Task: estimate the harmonic transition-state theory on RPBE//rev-vdW-DF2 result for the reaction of adsorbed CH3CH2OH with adsorbed F to give adsorbed CH3CH2O and adsorbed HF on Rh(111) pre-covered with 9.9 F atoms per nm² (in-plane cell area 1.01 nm²).
Answer: log10 of the site-normalized forward rate constant in s⁻¹ at unit coverages, 200 °C 6.0, log10 of the site-normalized forward rate constant in s⁻¹ at unit coverages, 300 °C 7.2 and log10 of the site-normalized forward rate constant in s⁻¹ at unit coverages, 400 °C 8.0

Task: estimate the harmonic transition-state theory on r²SCAN+rVV10//rev-vdW-DF2 result for the reaction Ru(Me-amd)2(CO)2* → Ru(Me-amd)2(CO)* + CO* on Ru(0001) precovered with 1.3 Me-amd per nm² (1.59 nm² cell, Me-amd: N,N'-dimethylacetamidinate) (remark: the same calculation in rev-vdW-DF2 missed its lab check on clean surfaces' barriers; the search may have missed a lower arrangement of the layer; may be too fast, as any rise to the separated fragments isn't counted).
Answer: log₁₀ of the forward rate constant k_f (s⁻¹) at 200 °C 11.0, log₁₀ of the forward rate constant k_f (s⁻¹) at 300 °C 11.4, log₁₀ of the forward rate constant k_f (s⁻¹) at 400 °C 11.7 and common logarithm of the reaction probability per surface collision from the gas phase at 300 °C, layer blocking not included 0.0

Task: estimate the harmonic transition-state theory on optB88-vdW//rev-vdW-DF2 result for the reaction Ir(acac)3* + O* → Ir(acac)2* + CH3C(O)2CHC(CH3)O* on Ir(100) (acac: acetylacetonate) (remark: the same calculation in rev-vdW-DF2 missed its lab check on barriers; the saddle is only one stage's, and another may be higher; DFT didn't follow the whole path).
Answer: log10 of the site-normalized forward rate constant in s⁻¹ at unit coverages, 200 °C -2.2, log10 of the site-normalized forward rate constant in s⁻¹ at unit coverages, 300 °C 0.5, log10 of the site-normalized forward rate constant in s⁻¹ at unit coverages, 400 °C 2.5 and log10 of the reverse rate constant in s⁻¹ at 300 °C, per site at unit coverages -13.7

Task: estimate the harmonic transition-state theory on optB88-vdW//rev-vdW-DF2 result for the reaction Co(tmeda)Cl2* → Co(CH3N(CH2)CH2CH2N(CH3)CH3)Cl2* + H* on Si-terminated CoSi2(111) precovered with 8.1 H per nm² (1.49 nm² cell, tmeda: tetramethylethylenediamine) (remark: the same calculation in rev-vdW-DF2 missed its lab check on clean surfaces' barriers; an adsorbed state may be short-lived; it may split as it lands; the layer has a lower arrangement that the search missed; the barrier may be far too high, as the path may not begin at the reactant's lowest pose; may be too fast, as any rise to the separated fragments isn't counted).
Answer: log₁₀ of the forward rate constant k_f (s⁻¹) at 200 °C -10.0, log₁₀ of the forward rate constant k_f (s⁻¹) at 300 °C -5.8 and log₁₀ of the forward rate constant k_f (s⁻¹) at 400 °C -2.9

Q: What does harmonic transition-state theory on r²SCAN+rVV10//rev-vdW-DF2 give for the elementary step N2H4(ads) → NH2NH(ads) + H(ads) on Mo(110) at a toluene precoverage of 1.1 nm⁻² (in-plane cell area 1.75 nm²) (remark: the same calculation in rev-vdW-DF2 missed its lab check on clean surfaces' barriers)?
A: The log₁₀ of the forward rate constant k_f (s⁻¹) at 200 °C is 9.1, the log₁₀ of the forward rate constant k_f (s⁻¹) at 300 °C is 9.8, the log₁₀ of the forward rate constant k_f (s⁻¹) at 400 °C is 10.2 and the log10 of the reverse rate constant in s⁻¹ at 300 °C, per site at unit coverages is -3.5.